Co₃Ag₂Cu₂ (Cm, No. 8) (at 15 GPa) was studied in DFT-PBEsol, where its longest center-to-vertex distance in the Cu coordination polyhedron equals 3.351 angstrom and its relative volume change equals -7.480 %.

Within revTPSS, alpha-USrO₄ is found to have a theoretical direct gap Eg,dir of 2.368 eV.

Within DFT-r2SCAN, ordered In₀.₅Al₀.₅As (P3m1, No. 156) is found to have a mean atomic volume of 25.5 Å3/atom.

Ti3Co4Rh (R-3m) was studied in PET-OMat-S (machine-learned potential) (remark: without LO-TO splitting), where its highest optical phonon frequency at Γ equals 313 cm⁻¹.

Within MS0, SrZrPI (R3m, No. 160) (remark: doubtful: the average over energy may be far from the value at the Fermi level itself, and can even change the other way) is found to have an electronic density of states near the Fermi level (within about 0.2 eV) of 0.346 states/eV per atom.

Within DFT-PBEsol, In₂SnP (P6₃/mmc, No. 194) is found to have an electronic density of states near the Fermi level (within about 0.2 eV) of 0.383 states/eV per atom.

Within RPA@r2SCAN, ZnNbVO6 (Cm) is found to have a formation enthalpy of -2.34 eV/atom.

BaHfAs₂O₈ (C2/m, No. 12) was studied in DFT-HSE06 (remark: doubtful), where its harmonic average of the effective mass of holes over crystal directions equals 3.669 mₑ.

Hf₂TaPtS₈ (P3m1, No. 156) was studied in optB88-vdW, where its electronic density of states near the Fermi level (within about 0.4 eV) equals 0.224 states/eV per atom.

Within DFT-HSE06, Ca8Bi3SbO2 (Amm2) is found to have a theoretical direct gap Eg,dir of 1.814 eV.

Measurements on ThN (Fm-3m) find a bulk modulus of 175 GPa (NaCl-type, synchrotron XRD). Within CHGNet 0.3.0 (machine-learned potential), NaCl-type ThN is found to have a bulk modulus B0 of 205 GPa.

Rb₂LiMnH₆ (P-3m1, No. 164) was studied in DFT (LDA), where its magnetic moment per atom equals 0.20 μB per atom.

YSi₂ (Cmcm, No. 63) was studied in DFT-r2SCAN, where its formation enthalpy equals -0.52 eV/atom.

Ba₂Pt₃CuSn₄ (P-4m2, No. 115) (+4.5% uniaxial strain along [001]) was studied in DFT-r2SCAN, where its cell length a equals 4.678 angstrom, its unit-cell edge length c equals 11.16 angstrom, its ρ equals 9.511 g/cc, its mean nearest-neighbour (NN) spacing equals 2.892 angstrom, its minimum first-shell coordination distance d_min of Sn equals 2.699 angstrom and its longest center-to-vertex distance in the Sn coordination polyhedron equals 2.815 angstrom.

Within rev-vdW-DF2, PbGe₂Br₆ (C2/m, No. 12) is found to have a formation enthalpy of -0.91 eV/atom.

SrCu₂O₂ (I4₁/amd, No. 141) was studied in DFT-r2SCAN, where its harmonic average of the effective mass of holes over crystal directions equals 0.783 mₑ.